With r2SCAN+rVV10, we obtain for H2O on the unpassivated (111) face of bixbyite-phase Y2O3 (associative (non-dissociative) adsorption at 0.52 nm⁻²) (remark: at best metastable, as a reacted form is lower in r2SCAN+rVV10) an adsorption energy (negative if bound) of -1.03 eV.
With r2SCAN+rVV10//rev-vdW-DF2, we obtain for adsorbed CH2CH2I on Mo(110) with preadsorbed CH2CHCH2 at 2.7 per nm² (in-plane cell area 1.12 nm²) (remark: the same calculation in rev-vdW-DF2 missed its lab check on clean surfaces) a formation energy E_f with respect to gaseous CH4, HI and H2 of 0.98 eV.
With HSE06 on r2SCAN geometries, we obtain for an O atom (bonded to 1 Ga and 3 Zn at 1.87 to 2.12 Å) in amorphous gallium-zinc oxide (1:1 Ga:Zn) (undefected host, quenched structure no. 1) (remark: such values missed their lab check; a learned potential made the glass) a C_Q(¹⁷O) of 2.38 MHz.
With HSE06-D3//r2SCAN+rVV10, we obtain for thiophene adsorbed on hydroxylated α-Al2O3(0001), with 15.3 bridging OH per nm² (associative (non-dissociative) adsorption at 0.73 nm⁻²) (remark: not checked against measurements) an adsorption energy (negative if bound) of -0.58 eV.
Calculations on a 6-atom W cluster on the bare (001) surface of tetragonal, β-Mo2N-type W2N (lowest-energy structure lying parallel to the surface) with DFT (PBEsol) (remark: the surface is metastable, as it has a lower form) yield a d_min(W-W) in the cluster of 2.54 Å, a shortest bond length to surface N of 1.99 Å, a sum of the Bader charges of the cluster atoms of 0.20 e, a net spin magnetization of the cluster by Hirshfeld partitioning of 0.0 Bohr magnetons and an energy to detach the cluster from the support with its shape held frozen (positive if bound) of 28.04 eV.
Calculations on the vacancy-mediated Nb self-diffusion jump in Al3Nb (I4/mmm, No. 139) (D0_22 structure, jump vector (-1, 0, 0) in fractional coordinates, jump length 3.83 Å) with r2SCAN + a wind-force scattering model (remark: this method missed its lab check; the scattering model may not suit this case; may be far off, as the crystal has few carriers; another atom leaves its site on the way; its sign is often wrong in transition metals) yield a wind effective charge–resistivity product K for current along the hop direction (negative if the atom is pushed with the electrons) of -354 μΩ-cm.
With ωB97M-V//ωB97X-D3(BJ), we obtain for gaseous SBr (name: sulfur monobromide) a S(3p) character of the attached electron's orbital at the anion's equilibrium geometry of 86 %, a Br(4p) character of the attached electron's orbital at the anion's equilibrium geometry of 13 % and an RMS radius of the excess-electron orbital in the relaxed anion of 1.6 Å.
With a collision-limit estimate on r2SCAN-D4//PBE0-D3(BJ), we obtain for the gas-phase reaction Zn(NMe2)(OiPr) → Zn(NMe2) + OiPr (remark: not checked against measurements) a log10 of the upper limit to the high-pressure-limit rate constant (s⁻¹) at 200 °C of -18.7, a log10 of the upper limit to the high-pressure-limit rate constant (s⁻¹) at 300 °C of -12.0 and a log10 of the upper limit to the high-pressure-limit rate constant (s⁻¹) at 400 °C of -7.3.
Calculations on the reaction Ti(CH3CH(CH3)O)* → Ti(CH3C(CH3)O)* + H* on Al-terminated γ-TiAl(110) with optB88-vdW//rev-vdW-DF2 (remark: the same calculation in rev-vdW-DF2 missed its lab check; the barrier may be too low, as DFT didn't follow the whole path) yield a barrier height from the adsorbed reactant to the transition state of 0.85 eV.
Calculations on an O atom (neighbours Ga at 1.83 Å (which has 4 O), Ga at 1.87 Å (4 O), Zn at 1.97 Å (4 O); 2.55 Å from the defect) at an O vacancy holding one H (charge +1; as H on metal; the missing O was bonded to 3 Ga and 1 Zn; nearest metals Ga at 1.8 Å, Ga at 2.2 Å, Ga at 2.3 Å, Zn at 2.3 Å and Ga at 2.9 Å) in a-InGaZnO (In:Ga:Zn = 1:3:2) with LAK on r2SCAN geometries (remark: such values missed their lab check; a learned potential made the glass) yield a C_Q(¹⁷O) of 4.87 MHz and an electric field gradient asymmetry parameter of 0.27.
Calculations on a Si dangling bond (backed by two O and one Si) near the interface of SiO2 on Si(111) (1.4 Å into the amorphous SiO2 from interface 1, total charge +1, reaction: Si-H + H on an anion → bare Si + H2) with HISS + transition-state theory with a kT/h prefactor (remark: one path at one site in one model; the same calculation in HSE06 missed its lab check) yield a base-10 logarithm of the reverse rate constant (s⁻¹) including zero-point energy at 125 °C of 5.3 and a base-10 logarithm of the reverse rate constant (s⁻¹) including zero-point energy at 400 °C of 8.6.
With HSE06 on r2SCAN geometries, we obtain for a Ga atom (neighbours O at 1.84, 1.85, 1.87 and 1.91 Å; nearest metal Ga at 3.20 Å; 4.09 Å from the defect) at an O vacancy (charge +1; the missing O was bonded to 4 Ga; nearest metals Ga at 1.7 Å, Ga at 2.1 Å, Ga at 2.2 Å, Ga at 2.3 Å and Ga at 3.3 Å) in amorphous Ga2O3 (remark: a learned potential made the glass; this form is never the stable one in HSE06) a Ns↑ − Ns↓ in the atom's PAW sphere of 0.006 electrons, a p spin population ρp inside the atom's PAW sphere of 0.005 electrons and a d-orbital spin population in the atom's PAW sphere of 0.001 electrons.
Calculations on Na on Y's site in rhombohedral YOF (R-3m) (with the pure elements as reservoirs) with r2SCAN with HSE06 band edges (remark: not checked against measurements) yield a ΔHf (EF = E_VBM + Eg/2) of 5.97 eV and an equilibrium charge state for a mid-gap Fermi level of -2 e.
With transition-state theory on ωB97M-V//r2SCAN+rVV10, we obtain for the reaction Si2H6(g) + H* → SiH3* + SiH4(g) (exchange with a surface group; the molecule's Si atom gives one of its own H atoms to the leaving group, and takes the surface's) at a surface Si atom that is rebonded to a step on hydrogen-passivated silicon (001) 2×1 surface having SB steps with rebonded edge atoms (A = 4.73 nm² per surface cell) (remark: not checked against measurements) a base-10 logarithm of the per-site rate (s⁻¹, per free site) of barrier crossing from the gas at 1 Torr and 400 °C of -8.2, a base-10 logarithm of the per-site rate (s⁻¹, per free site) of barrier crossing from the gas at 1 Torr and 600 °C of -5.6, a base-10 logarithm of the per-site rate (s⁻¹, per free site) of barrier crossing from the gas at 1 Torr and 800 °C of -4.0, a base-10 logarithm of the per-site rate (s⁻¹, per free site) of barrier crossing from the gas at 1 Torr and 1000 °C of -2.8, a log10 of the rate constant in s⁻¹ from the adsorbed state at 400 °C of -1.3 and a log10 of the rate constant in s⁻¹ from the adsorbed state at 600 °C of 1.9.
With HSE06 on r2SCAN geometries, we obtain for a Ga atom (neighbours O at 1.82, 1.82, 1.89 and 1.89 Å; nearest metal Zn at 2.90 Å; 4.36 Å from the defect) at interstitial H (charge 0; as H on metal; nearest metals Zn at 1.8 Å, In at 2.2 Å, In at 3.0 Å, Zn at 3.1 Å and Zn at 3.3 Å) in amorphous InGaZnO4 of low density (5.53 g/cm³) (remark: a learned potential made the glass; the structure isn't a minimum in HSE06; this method's Ga and In couplings were 30 to 70% too small in two measured radicals; the isotropic part lacks core polarization; this form is never the stable one in HSE06) a ⁶⁹Ga isotropic hyperfine coupling constant of 12.8 MHz, a principal ⁶⁹Ga hyperfine coupling constant of smallest magnitude of 10.9 MHz, an intermediate-magnitude ⁶⁹Ga A-tensor principal component of 11.1 MHz and a largest-magnitude principal value of the ⁶⁹Ga hyperfine tensor of 16.6 MHz.
With ωB97M-V//ωB97X-D3(BJ), we obtain for gaseous ZrCl3(NCO) (name: trichloro(isocyanato)zirconium) an E(cation//cation) − E(cation//neutral) of -0.48 eV and an anion energy change on optimisation from the neutral molecule's geometry of -0.59 eV.
With ωB97M-V/C-PCM//B3LYP-D4, we obtain for the aqueous cleavage of the Si-O bond of Si(OSi(OH)3)(OH)2-OSi(OH)3 (a cluster model of SiO2) by water (3 further explicit waters, in pure water, an alternative to the lowest path found, associative path) (remark: this method missed its lab check) a Gibbs free energy barrier at 25 °C (largest rise from the reactants or any preceding minimum) of 87.5 kJ/mol.
With r2SCAN on HSE06 geometries, we obtain for the v_{O}–Mg_{In} complex in bixbyite In2O3 (charge +2, spin 1/2, on the In site with 6 O at a mean 2.19 Å, about C1 symmetry, nucleus: In with 6 O at 2.17 to 2.19 Å, 3.68 Å from the atom with the most spin) an indium-115 quadrupole coupling constant eQV_zz/h of 141 MHz and a site spin magnetisation (Voronoi-cell integration) of -0.003 electrons.
With r2SCAN meta-GGA, we obtain for Sn_{Ru} in RuAl (Pm-3m, No. 221) (remark: not checked against measurements; may not be converged with the cell's size) a relative formation energy of Sn (most stable site = 0) under extreme Ru-rich conditions, at which a native defect forms at no energy cost of 1.68 eV, a relative formation energy of Sn (most stable site = 0) under extreme Al-rich conditions, at which a native defect forms at no energy cost of 0.00 eV and a defect formation energy relative to the lowest-energy Sn site, with chemical potentials halfway between their extremes of 0.73 eV.
With r2SCAN meta-GGA, we obtain for Fe_{i} in baddeleyite-type HfO2 (+3 charge state with 3 unpaired e⁻) a separation between the iron atom and each of its 2 nearest oxygen atoms of 1.81 Å, a force constant k of the Fe–O stretch (2 nearest O atoms) of 13.8 eV/Å², an interatomic distance r(Fe–O) to the 3rd through 4th closest O atoms of 1.86 Å, a Fe–O stretching force constant for the 3rd to 4th nearest O atoms of 11.9 eV/Å², a separation between the iron atom and each of its 2 nearest hafnium atoms of 2.56 Å and a force constant k of the Fe–Hf stretch (2 nearest Hf atoms) of 8.6 eV/Å².
Calculations on In at the coincidence interface of Cu(111) with Ta-terminated rock-salt TaN(111) (one solute atom per 0.72 nm², matched at 13:9 surface cells, rotated by 13.9°, TaN strained by -2.3% and -2.3%) with r2SCAN meta-GGA (remark: this method missed its lab check; an idealized interface, with no sites tried inside the TaN; the partner has distorted; the conductor would break within itself first) yield a Rice-Wang strengthening energy per solute atom (positive = strengthening, negative = embrittling), solute remaining on the Cu surface of -0.97 eV and a change in work of separation per unit area (solute on the Cu fracture surface) of -0.22 J/m^2.
With ωB97M-V/C-PCM//B3LYP-D4, we obtain for the oxidation of the Ge–Si bond in Ge(OSiH3)3-SiH3 (a cluster model of native-oxide-covered SiGe) by aqueous peracetic acid (1 M etchant, +3 explicit H2O, multi-step oxidation) (remark: this method missed its lab check) a reactant-complex free energy at 25 °C, referenced to the free reactants of 27.3 kJ/mol, a ΔG for forming the first intermediate from the separated reactants at 25 °C, prior to bond cleavage of 30.6 kJ/mol, a ΔG_TS2 (Ge-Si breaking + H transfer, T = 25 °C, relative to the free reactants) of 36.3 kJ/mol, a G_IM2 − ΣG(isolated reactants) at 25 °C (bond-cleaved intermediate with the vacated site unoccupied) of 2.7 kJ/mol, a Gibbs energy of the third transition state relative to the separated reactants (2 Ge-O bonds form and O-O breaks, 25 °C) of 59.6 kJ/mol and a product-complex free energy at 25 °C, referenced to the free reactants of -416.3 kJ/mol.
With rev-vdW-DF2, we obtain for atomic Ni adsorbed on Al/Ni-terminated NiAl(110) precovered with 6.4 CH per nm² (in-plane cell area 0.94 nm²) (remark: the layer rearranges into a lower form than its reference) a nearest surface Al distance from adsorbate Ni of 2.20 Å and a minimum Ni-Ni bond length between adsorbate and surface of 2.46 Å.
Calculations on the reaction C5HF6O2* + H2 → Hhfac + H* at a full inhibitor layer of hexafluoroacetylacetone (enol) (bound by Hhfac → C5HO2F6* + ½ H2; 2.5 per nm²) on bare Ru(0001) (1.57 nm² cell) with RPBE//r2SCAN+rVV10 (remark: r2SCAN+rVV10 missed its lab check on layers' densities and losses) yield a transition-state level, with the zero of energy at the separated reactants of 0.57 eV, a ΔE_rxn (separated reactants → adsorbed products) of -0.32 eV, an overall energy change of reaction from isolated reactants to isolated products of -1.86 eV and an E_des of the gaseous product of -1.54 eV.
Calculations on the etch step (*O)SiF3 + CHF3(g) → *OCHF2 + SiF4(g) (CHF3 breaking the last Si-O back bond; once the site has reacted with 2 HF) on α-cristobalite SiO2(101) surface with 4.9 single silanols/nm² (simulation cell of 1.63 nm²) with r2SCAN+rVV10 yield a Si-F distance at the transition state (a bond that the reaction forms) of 1.67 Å, a O-C distance at the transition state (a bond that the reaction forms) of 2.68 Å, a scissile F–C bond length in the transition structure of 2.60 Å and a scissile Si–O bond length in the transition structure of 1.81 Å.
Calculations on a dangling bond on an N atom bonded to three Ga, near the Al2O3–Al0.25Ga0.75N(0001) interface (1.0 Å into the Al0.25Ga0.75N from interface 2, the N face, (000-1), of Al0.25Ga0.75N against Al2O3, total charge 0, reaction: N• + H2 → N-H + H) with r2SCAN+rVV10 (remark: one path at one site in one model; the start was held apart, and is no minimum; not checked against measurements) yield a total-energy change from initial to final state of -0.53 eV.
Calculations on an O atom (bonded to 2 Ga and 1 Zn; 3.66 Å from the defect) at an O vacancy holding one H (charge -1; as H on metal; the missing O was bonded to 2 Ga and 1 Zn; nearest metals In at 1.8 Å, Zn at 2.1 Å, Ga at 2.7 Å, In at 3.0 Å and Ga at 3.1 Å) in a-InGaZnO (In:Ga:Zn = 1:1:2) with r2SCAN meta-GGA (remark: such values missed their lab check; a learned potential made the glass; it may ionize in a larger cell; metals trap two of the electrons, and in HSE06 such forms are almost never as stable as charge +1) yield a C_Q(¹⁷O) of 4.92 MHz and an electric field gradient asymmetry parameter of 0.14.
Calculations on the gas-phase dissociative electron attachment e⁻ + Ru(MeCp)H → RuH⁻ + MeCp with PBE0-D3(BJ)//ωB97X-D3(BJ) (remark: not checked against measurements) yield a thermochemical threshold Eth(0 K) of 2.98 eV.
With r2SCAN meta-GGA, we obtain for N_{i} in 4H-SiC (in the most stable geometry along its diffusion pathway) (remark: a rival form or path lies close; not checked against measurements) a lowest of the three principal elastic dipole components, charge -1, Fermi level pinned to the VBM (positive = lattice dilation) of 5.8 eV, an elastic dipole tensor, middle principal component, q = -1, EF at VBM, positive if the defect expands the lattice of 6.6 eV and a maximum principal elastic dipole, charge -1, EF − E_VBM = 0 (positive for expansion) of 33.5 eV.
Calculations on an O atom (bonded to 1 Mg at 1.91 Å and 2 Hf at 2.00 to 2.04 Å; bonded to the added Mg; 4.2 Å into the amorphous HfO2 from the electrode's outer plane) at Mg on Hf's site (3.1 Å into the amorphous HfO2 from the electrode's outer plane) in a stack of amorphous HfO2 between TiN(001) electrodes with 5.2 more O per nm² with r2SCAN ΔSCF (remark: atoms' shifts narrowly missed their lab check; one small model of the interface; the stack has a lower, rebuilt form) yield an O 1s BE shift vs. the same atom without the defect of -0.46 eV.
With transition-state theory on ωB97M-V//r2SCAN+rVV10 with a CCSD(T) cluster correction, we obtain for the etch step (*N)2(*NH)SiF + MeOH(g) → (*N)2SiF(OCH3)···*NH2 (MeOH adding across the Si-N back bond (to *NH)) on β-Si3N4(0001) passivated by 6.0 NH2 and 6.0 NH per nm² (surface area of 1.50 nm² per cell) (remark: r2SCAN+rVV10 missed its lab check on barriers) a log10 of the rate per empty site in s⁻¹ for gas-phase reactant at 1 Torr crossing the barrier at 25 °C of -25.2, a log10 of the rate per empty site in s⁻¹ for gas-phase reactant at 1 Torr crossing the barrier at 250 °C of -14.0, a log10 of the rate per empty site in s⁻¹ for gas-phase reactant at 1 Torr crossing the barrier at 600 °C of -7.8, a log10 of the rate constant (s⁻¹) from the adsorbed state at 25 °C of -21.5, a log10 of the rate constant (s⁻¹) from the adsorbed state at 250 °C of -7.2 and a log10 of the rate constant (s⁻¹) from the adsorbed state at 600 °C of 0.3.
With HSE06 hybrid DFT, we obtain for O vacancy with 2 added H atoms near the amorphous HfO2/amorphous InGaZn4O7 interface (at a depth of 0.2 Å in amorphous HfO2 from interface 1) (remark: one site in one model) an integrated spin density in charge state 0 of 0.00 Bohr magnetons.